Ca2GeSe4 (Ama2), on the lattice of Sr2GeSe4 by HSE06 -> computed direct gap E_g,dir 2.664 eV
Ni3Sn-type MoRh3 by SevenNet-0 (machine-learned potential) -> min. optical phonon freq. at Γ (imag. as negative) 81.18 cm-1
NiGaP (F-43m) by LDA -> E_f -0.4 eV per atom
Zn5NiO6 (C2/m) by r2SCAN -> E_f -1.5 eV per atom
Li3Tl2Br5 (C2/m), +0.5% biaxial strain in the (001) plane by r2SCAN -> atomic volume 28 Å^3/atom
BiSb3S4TeSe (Cm) by r²SCAN+D3(BJ) -> atomic volume 27 Å^3/atom
HfTiRu2 (Fm-3m), -1.2% biaxial strain in the (001) plane by r2SCAN -> calculated density 11.55 g/cm³, average nearest-neighbor distance ⟨d_NN⟩ 2.715 Å, minimum distance from Hf to its nearest neighbors 2.715 Å, distance from hafnium to the furthest atom in its first coordination sphere 2.715 Å, (001) out-of-plane strain 0.678 %
CrAu2 (Fmmm) by PBEsol+SOC -> computed band gap 0.0 eV
CaZn2Al (R-3m) by r2SCAN -> E_f -0.2 eV per atom
YScIn2N4 (R-3m) by SCAN+rVV10 (remark: doubtful) -> effective mass of electrons 0.22 mₑ
cadmium gallium telluride (R-3m), on the lattice of MgGa2Te4 by HSE06+D3(BJ) (remark: doubtful) -> computed band gap 0.4 eV
Co5Ga (Cmmm) by PBEsol+DMFT -> largest screened d-shell local moment in the paramagnetic phase 0.636 μ_B, maximum instantaneous local moment of a d shell 1.558 μ_B, quasiparticle mass renormalization 2.059
Hf2S2SeTe (P3m1) by BEEF-vdW -> atomic volume 27 Å^3/atom
ZrTiNi2Ge4 (P4mm) by MACE-MPA-0 (machine-learned potential) -> compression modulus 118 GPa
Hf3TiSn2 (Fmm2) by r2SCAN -> min. optical phonon freq. at Γ (imag. as negative) 34.16 cm-1
Ca2RhAl3 (R-3m) by HSE06 (remark: doubtful: it includes the strain energy of another functional's geometry) -> E_f -0.6 eV per atom
HfPdCuIn (F-43m) by HISS -> DOS within ~0.2 eV of E_F 0.267 states/eV per atom, average band velocity magnitude at E_F 6.584 10⁵ m/s
MgNiAgIn (F-43m) by HSE06 (remark: without LO-TO splitting) -> highest Γ-point phonon frequency 236 cm-1
Ti3MoSi2Ge2 (Pmm2) by r2SCAN -> E_f -0.4 eV per atom
BePb3S2Te2 (R3m) by PBEsol -> effective mass of electrons 0.59 mₑ
MoNbW2C2 (Pm) by PBEsol -> compression modulus 297 GPa
SrCaO4 (C2/m) by evGW0@r²SCAN -> computed band gap 5.9 eV
YInSc2Ga2N6 (Cm) by r²SCAN+SOC -> computed band gap 2.1 eV
Zr2N2Se (P63/mmc), +1% biaxial strain in the (0001) plane by HSE06 -> computed direct gap E_g,dir 2.406 eV, energy relative to the unstrained structure 3.107 meV atom⁻¹, average of the two in-plane principal stresses (tension taken as positive) 3.233 GPa